Calculated properties

compound & symmetry & method & remark & result \\
\hline
(001)-oriented B19′ ZrCu surface & - & RPBE & relaxed again into space group Cmcm & adsorption energy of H by RPBE -0.65 eV; adsorption energy of OH by RPBE -1.883 eV; adsorption energy of H less that of OH by RPBE 1.23 eV \\
Sc3MgIn4 & P4/mmm & DFT-r2SCAN & - & magnetic moment 0.00 μB/atom \\